First-principles data

Crystal & Space group & Theory & O₂ evolution overvoltage [V] & ΔG(OH* → O*) [eV] & OH* binding free energy ΔG_OH [eV] & Absolute deviation of ΔG_O − ΔG_OH from 1.6 eV [eV] \\
\hline
CaCdFeAlO$_5$ & P2$_1$2$_1$2$_1$, no. 19 & r2SCAN & 0.48 & 1.71 & 0.09 & 0.11 \\